Calculated properties

Al$_{3}$As$_{2}$Sb (I$\bar{4}$m2), biaxially strained by +0.75% in the (110) plane
functional: DD-PBE0
calculated E$_{g}$ (direct): 1.592 eV

orthorhombic WTiMo₂Te₈ (Pmm2), at 1.5 GPa
functional: r²SCAN+rVV10
maximum distance from W to its first-shell neighbors: 2.721 Å
relative volume variation: -3.966 %

Ba$_{3}$TaN$_{3}$ (Cmcm)
functional: r2SCAN meta-GGA
reciprocal of the direction-averaged inverse hole effective mass: 0.953 m₀

Ba$_{2}$SeH$_{2}$ (P$\bar{3}$m1)
functional: MACE-MPA-0 (machine-learned potential)
cell volume per atom: 27.7 Å³ per atom

TaAu (P4/mmm), 3 + 3 superlattice
functional: SCAN
density of states within about 0.4 eV of the Fermi energy: 0.533 states/eV per atom

Mo$_{4}$W$_{5}$ (P$\bar{3}$m1), using the Ta$_{4}$W$_{5}$ cell parameters
functional: HSE06 hybrid DFT
density of states within about 0.2 eV of the Fermi energy: 0.346 states/eV per atom

Ga$_{3}$Al$_{3}$Te$_{2}$SeS$_{3}$ (P31m)
functional: MACE-MPA-0+D3(BJ) (machine-learned potential)
ΔE$_{f}$: -0.62 eV per atom

w-boron arsenide, biaxially strained by -0.5% in the (10$\bar{1}$0) plane
functional: DFT (PBEsol)
elastic strain energy: 0.824 meV per atom
mean in-plane stress σ$_{∥}$ (positive = tensile): -1.892 GPa

orthorhombic CdCu₂S₂Se₂Ti (Fmm2), on the lattice of Cu2ZnTiS2Se2
functional: HSE06 hybrid DFT
remark: without LO-TO splitting
top zone-centre optical mode: 428 cm-1

BeCd$_{2}$Zn$_{2}$Se$_{5}$ (Imm2)
functional: SCAN+rVV10
reciprocal of the direction-averaged inverse hole effective mass: 0.286 m₀

CaPtIn$_{5}$ (P4/mmm)
functional: PET-OMat-S (machine-learned potential)
G$_{H}$: 23.79 GPa
E$_{VRH}$: 62.37 GPa
elastic stiffness coefficient c$_{11}$: 94.62 GPa
elastic stiffness coefficient c$_{12}$: 31.56 GPa
elastic stiffness coefficient c$_{13}$: 39.46 GPa
elastic stiffness coefficient c$_{33}$: 84.81 GPa

Nb$_{3}$Mo$_{2}$Ru (P4/mmm)
functional: r2SCAN meta-GGA
density: 9.647 g/cc
average distance from each atom to its closest neighbor: 2.763 Å
a: 3.197 Å
length of lattice vector c: 9.628 Å
⟨d$_{NN}$⟩ (Nb site, 8-fold coordination): 2.772 Å

BaAlGaSe$_{4}$ (Ama2), uniaxial ε_[001] = +3%, ε$_{⊥}$ = 0
functional: DFT (PBEsol)
minimum optical phonon frequency ω$_{min}$ at the Γ point (imaginary modes negative): 35.87 cm-1
direction-averaged optical dielectric constant: 5.781
isotropically averaged refractive index n(λ → ∞): 2.404

CrFe$_{2}$ScN (P4/mmm), using the MoFe$_{2}$ScN cell parameters
functional: HSE06 hybrid DFT
magnetic moment per atom: 0.60 μB/atom

ordered Ba$_{0.25}$Sr$_{0.75}$O (Pm$\bar{3}$m), biaxially strained by +2% in the (001) plane
functional: optB88-vdW
minimum optical phonon frequency ω$_{min}$ at the Γ point (imaginary modes negative): 73.05 cm-1

WZrTa$_{2}$Ge$_{2}$ (I4mm)
functional: PET-MAD-S 1.6 (machine-learned potential)
remark: doubtful: the cell is unstable against strain in DFT
elastic stiffness coefficient c$_{11}$: 137.8 GPa
elastic stiffness coefficient c$_{12}$: 204.0 GPa
elastic stiffness coefficient c$_{13}$: 108.5 GPa
elastic stiffness coefficient c$_{33}$: 346.1 GPa
elastic stiffness coefficient c$_{44}$: 54.56 GPa

VIr$_{2}$Rh (P4/mmm), biaxially strained by -2% in the (110) plane
functional: DFT-LDA
density of states within about 0.2 eV of the Fermi energy: 0.527 states/eV per atom
Fermi-surface average of v$_{F}$: 5.063 10⁵ m/s
elastic strain energy: 26.87 meV per atom
mean in-plane stress σ$_{∥}$ (positive = tensile): -16.56 GPa

ordered LiIn$_{0.5}$Al$_{0.5}$Se$_{2}$ (I$\bar{4}$)
functional: vdW-DF3-opt2
cell volume per atom: 24.6 Å³ per atom

Ba$_{2}$H$_{2}$O$_{2}$ClBr (P3m1), using the Sr$_{2}$H$_{2}$O$_{2}$ClBr cell parameters
functional: r2SCAN meta-GGA
calculated energy gap: 5.38 eV

W$_{3}$ZrTi$_{2}$N$_{6}$ (P4/mmm)
functional: HISS+SOC
density of states within about 0.4 eV of the Fermi energy: 0.377 states/eV per atom

Cs$_{3}$AuC$_{4}$N$_{4}$ (R3c)
functional: HSE06 hybrid DFT
calculated E$_{g}$ (direct): 5.470 eV
G$_{H}$: 3.44 GPa
E$_{VRH}$: 9.34 GPa
elastic stiffness coefficient c$_{11}$: 13.55 GPa
elastic stiffness coefficient c$_{12}$: 6.40 GPa
elastic stiffness coefficient c$_{13}$: 11.32 GPa

GdRhH6 (R-3m)
functional: HSE06 hybrid DFT
ΔE$_{f}$: -0.50 eV per atom

ordered Mg$_{0.125}$Hg$_{0.25}$Zn$_{0.625}$S (P3m1)
functional: PET-OMAD-S+D3(BJ) (machine-learned potential)
elastic stiffness coefficient c$_{44}$: 21.17 GPa
Poisson's ratio (Hill): 0.348
longitudinal wave speed c$_{L}$ in a polycrystal: 4.523 km/s
transverse wave speed c$_{T}$ in a polycrystalline solid: 2.183 km/s
θ$_{D}$ from elastic constants: 267.4 K

ordered Cd$_{0.25}$Hg$_{0.75}$Te (Amm2)
functional: r2SCAN meta-GGA
highest Γ-point phonon frequency of the simulation cell: 148.7 cm-1
mixing enthalpy with respect to P42/mnm CdTe and P42/mnm HgTe: 3.846 meV per atom